Computed values

Q: What does MACE-MPA-0 (machine-learned potential) give for Ba3Bi2O6 (I4/mmm)?
A: The K0 is 67 GPa.